Simulation summary

compound	symmetry	system	functional	remark	isotropic ²⁹Si hyperfine coupling a [MHz]	axial ²⁹Si hyperfine coupling b (A∥ = a + 2b) [MHz]
4H-SiC	P63mc	Ga on Si's site next to a vacancy of C, 4H polytype, charge 0, spin 1/2, on the hexagonal site of Si and the quasi-cubic site of C, about Cs symmetry, nucleus: Si with 4 C at 1.88 to 1.91 Å, 3.05 Å from the atom with the most spin	DD-PBE0 on HSE06 geometries	the isotropic part lacks core polarization	-21.0	-2.51
Si	-	interstitial Cl (Cl_i), charge 0, spin 1/2, about C2 symmetry, nucleus: Si with 4 Si at 2.30 to 2.38 Å, 2.37 Å from the atom with the most spin, mean of 2 alike	PBEsol on HSE06 geometries	the cell is far too small for this state; sensitive to the k-mesh; the isotropic part lacks core polarization	-14.7	-1.06